Simulation summary

r2SCAN+rVV10 with HSE06 band edges predicts that the Ba vacancy (V_Ba) in monoclinic Ba₅SnTe₆ (space group C2/m) (Wyckoff position 2a at (0, 0, 0), chemical potentials most favourable to the defect) (remark: further charges may be stable) has an energy of defect formation with the Fermi level at the gap centre of 0.54 eV.
DFT-r2SCAN predicts that the (110) tetragonal Y₃Ir₂ surface (space group I4/mcm) (top layer Ir, then Y (out of YIr₂) and 2 Ir) has an electron work function of 2.84 eV.
r2SCAN with HSE06 band edges gives a Sb-on-Ge substitution (Sb_Ge) in cubic Hf₃GeO₈ (space group P-43m) (remark: further charges may be stable) a charge-state transition level (−1/+1) referenced to the VBM of 4.17 eV and a charge-state transition level (−1/+1) under the CBM of 1.93 eV.
r2SCAN with HSE06 band edges gives the H interstitial (Hᵢ) in triclinic Rb₂In₂(Te₄O₁₀)(TeO₃)₂ (space group P-1) (under the most favorable growth conditions for the defect) an energy of defect formation with the Fermi level at the gap centre of 0.47 eV.
DFT-HSE06 gives antisite N on the Mo sublattice (N_Mo) in orthorhombic Mg₃MoN₄ (space group Pmn2₁) a charge-state transition level (+2/+3) referenced to the VBM of 1.10 eV, a charge-state transition level (+2/+3) under the CBM of 3.15 eV, a charge-state transition level (−1/0) referenced to the VBM of 2.54 eV and a charge-state transition level (−1/0) under the CBM of 1.72 eV.
DFT-HSE06 predicts that antisite Cu on the Al sublattice (Cu_Al) in monoclinic CuAlTeS (space group Cc) has a charge-state transition level (−1/0) referenced to the VBM of 0.29 eV, a charge-state transition level (−1/0) under the CBM of 2.19 eV, a charge-state transition level (−2/−1) referenced to the VBM of 1.04 eV and a charge-state transition level (−2/−1) under the CBM of 1.44 eV.
r2SCAN with HSE06 band edges gives a Li-on-Be substitution (Li_Be) in tetragonal BeCdSi₂P₄ (space group I-4) (under the most favorable growth conditions for the defect) an energy of formation for net charge 0 with the electron chemical potential at the VBM of 1.12 eV and an energy of formation for net charge -1 with the electron chemical potential at the VBM of 1.17 eV.
r2SCAN with HSE06 band edges predicts that a N-on-O substitution (N_O) in trigonal BaGeTeO₆ (space group P312) has a ZPL position for hole capture by a center of charge -1 of 2.98 eV, a Franck–Condon shift for hole capture at charge -1 of 1.16 eV, an average phonon energy for hole capture in charge state -1 of 59 meV, a lower bound on the electron–phonon coupling strength (Huang–Rhys S) for hole capture at defect charge -1 of 19.7, a classical barrier ΔEb for non-radiative hole capture in the -1 charge state of 0.71 eV and a luminescence peak if a centre of charge -1 captures a hole radiatively of 1.82 eV.